Calculated properties

Calculations on the reaction O-Hf(OiPr)3* → O-Hf(OH)(OiPr)2* + MeCH=CH2 (alkene elimination; following O-H* + Hf(OiPr)4 → O-Hf(OiPr)3* + iPrOH; the grafted Hf is bonded to one O and one OH of the surface) on α-cristobalite SiO2(101) with 4.9 single silanols per nm² (1.63 nm² cell) with r2SCAN+rVV10 yield a computed thin-slab band gap including surface states before the reaction of 5.17 eV and a computed final-state band gap Eg of the thin slab (with surface states, without any gas-phase product) of 5.01 eV.